Simulation summary

Y$_2$NiZn, (110) film, ca. 10 Å thick, outermost yttrium exchanged for scandium by BEEF-vdW => density of states N(E) averaged over approximately E$_F$ ± 0.2 eV 0.847 states/eV per atom
Ta6SbAs8P3 (space group P1), close pair by r²SCAN+SOC => density of states N(E) averaged over approximately E$_F$ ± 0.4 eV 0.132 states/eV per atom
L12 TaRh$_3$ (space group Pm$\bar{3}$m, No. 221), (111) slab, film 17.8 angstroms in thickness by vdW-DF3-opt1 => density of states N(E) averaged over approximately E$_F$ ± 0.2 eV 0.746 states/eV per atom
Cs$_2$MnBr$_6$ (space group Fm$\bar{3}$m, No. 225), (111) slab, film 12.2 angstroms in thickness by PBEsol+U => max. atomic spin moment m$_s$ 3.684 Bohr magnetons
Sr$_2$AgGa$_3$Ge$_4$ (space group C222, No. 21), Zn$_{\mathrm{Ge}}$ center (site 1 of 3), site fraction 1/12 by DFT-PBEsol => density of states N(E) averaged over approximately E$_F$ ± 0.4 eV 0.300 states/eV per atom
MgI$_2$ (space group P3m1, No. 156), sheet, 2 ML by r²SCAN+D3(BJ)+SOC => electron affinity (EA) 2.5 eV
BaOsF$_6$ (space group R$\bar{3}$m, No. 166), Pb$_{\mathrm{Ba}}$ center, site fraction 1/4 by HSE12 => calculated energy separation between the highest filled and lowest empty states 2.821 eV, net μ$_{spin}$ per cell 8 Bohr magnetons, max. atomic spin moment m$_s$ 1.271 Bohr magnetons
MgPt4NiPd3 (space group Fmm2) by DFT-PBEsol => formation energy per atom -0.2 eV per atom
MgSi$_2$O$_5$ (space group Cmcm, No. 63), (001) slab, film 14.4 angstroms in thickness by HSE12s => ionisation energy 8.8 eV
AcCoOsO$_6$ (space group P312, No. 149), neutral V$_{\mathrm{O}}$ center, 27 atoms per supercell by DFT (r2SCAN) (remark: doubtful) => density of states N(E) averaged over approximately E$_F$ ± 0.4 eV 0.248 states/eV per atom, max. atomic spin moment m$_s$ 1.478 Bohr magnetons
ScGaAlN3 (space group Cmc21), Y substituting for Sc, 1 in 4 by r²SCANh => calculated widest DOS gap near the Fermi level E$_F$ 3.853 eV, calculated energy separation between the highest filled and lowest empty states 3.853 eV
Ti$_2$NiPtGe$_2$ (space group P$\bar{4}$m2, No. 115) by HISS => G$_H$ 86.22 GPa, Young's modulus E in the Hill approximation 222.7 GPa, energy relative to the composition-weighted average of TiPtGe and TiNiGe in their F$\bar{4}$3m forms 25.43 meV per atom, Voigt-Reuss-Hill Poisson ratio ν$_{VRH}$ 0.291, polycrystalline P-wave velocity 5.825 km s⁻¹, isotropic aggregate V$_S$ 3.160 km s⁻¹
V$_4$C$_2$PS (space group P$\bar{6}$m2, No. 187), (11$\bar{2}$0) slab, film 4.6 angstroms in thickness by hybrid DFT (HSE06) => density of states N(E) averaged over approximately E$_F$ ± 0.2 eV 0.361 states/eV per atom
Ru$_3$CoAl$_4$ (space group P4/mmm, No. 123) by DFT (r2SCAN) => density of states N(E) averaged over approximately E$_F$ ± 0.4 eV 0.647 states/eV per atom
Ca$_2$Pd$_3$Zn (space group R$\bar{3}$m, No. 166), Y$_{\mathrm{Ca}}$ center, site fraction 1/8 by HISS => density of states N(E) averaged over approximately E$_F$ ± 0.4 eV 0.284 states/eV per atom
La$_2$Rh$_2$In (space group P4/mbm, No. 127), (100) slab, film 11.4 angstroms in thickness by DFT (r2SCAN) => average distance from each atom to its closest neighbor 2.718 Å, distance between the top and bottom atomic planes of the slab 10.48 Å, shortest nearest-neighbor distance 2.632 Å
Cr3Si-type Nb$_3$Pt, Ru$_{\mathrm{Pt}}$ center, Ru doping level: 25% by DFT (LDA) => density of states N(E) averaged over approximately E$_F$ ± 0.4 eV 0.975 states/eV per atom
CoNi$_2$Ga$_6$ (space group P$\bar{3}$m1, No. 164), (10$\bar{1}$0) slab, film 3.5 angstroms in thickness by DFT (r2SCAN) => average distance from each atom to its closest neighbor 2.338 Å, distance between the top and bottom atomic planes of the slab 2.283 Å, shortest nearest-neighbor distance 2.298 Å
wolframite-type MgMoO4 (space group P2/c), Mn substituting for Mo, 1 in 4 by DFT-PBEsol => calculated energy separation between the highest filled and lowest empty states 0.082 eV
Y$_6$As$_2$SbBi$_3$ (space group P$\bar{1}$, No. 2), Ca$_{\mathrm{Y}}$ center (next to 3 As and 3 Bi), site fraction 1/18 by hybrid DFT (HSE06) => density of states N(E) averaged over approximately E$_F$ ± 0.4 eV 0.137 states/eV per atom
Sc$_5$In$_4$Ga (space group P4/mmm, No. 123), neutral In$_{\mathrm{Ga}}$ center, 40-atom supercell, elemental reference states by DFT (r2SCAN) => defect formation energy 0.4 eV
CoNi$_2$Cu (space group I4/mmm, No. 139) by DFT (LDA) => volume 10 Å³ per atom
MgCuAs (space group P3m1, No. 156), (11$\bar{2}$0) slab, film 8.2 angstroms in thickness by hybrid DFT (HSE06) (remark: doubtful: it includes the strain energy of another functional's geometry) => γ$_{surf}$ 0.6 J/m²
ScRuGa (space group P$\bar{6}$2m, No. 189), neutral Sc$_{\mathrm{Ru}}$ center, 27-atom supercell, elemental reference states by PET-MAD-S 1.6 (machine-learned potential) => defect formation energy 1.0 eV
Ca2LaRuO6 (space group Pc, monoclinic), point defect Sr_{Ca} (6-fold site), sublattice concentration 1/8 by r²SCAN+D3(BJ) (remark: not the ground state) => calculated widest DOS gap near the Fermi level E$_F$ 1.148 eV, calculated energy separation between the highest filled and lowest empty states 1.148 eV
HgZn$_5$Se$_3$Te$_3$ (space group P3m1, No. 156), S$_{\mathrm{Se}}$ center (site 2 of 3), site fraction 1/12 by DFT (LDA) => energy of substitution -0.3 eV
TiRh$_2$ (space group Cmmm, No. 65), (010) slab, film 11.8 angstroms in thickness by DFT-PBEsol => density of states N(E) averaged over approximately E$_F$ ± 0.2 eV 0.842 states/eV per atom
LaYAg$_2$ (space group Fm$\bar{3}$m, No. 225), (110) slab, film 10.4 angstroms in thickness by DFT (r2SCAN) => work function φ 3.0 eV
Mg2Ge (space group P31m), neutral H interstitial, 27-atom cell by WC => density of states N(E) averaged over approximately E$_F$ ± 0.4 eV 0.205 states/eV per atom
Mg$_5$Pd (space group P4/mmm, No. 123), (110) slab, film 9.1 angstroms in thickness by hybrid DFT (HSE06) (remark: doubtful) => density of states N(E) averaged over approximately E$_F$ ± 0.2 eV 0.297 states/eV per atom
Sn2Ge2Se3Te (space group Pm), I substituting for Se (site 4 of 6), 1 in 12 by rVV10 => energy of substitution 0.3 eV
SrBeAsH (space group P3m1, No. 156), (11$\bar{2}$0) slab, film 9.9 angstroms in thickness by DFT-PBEsol => electron affinity (EA) 3.1 eV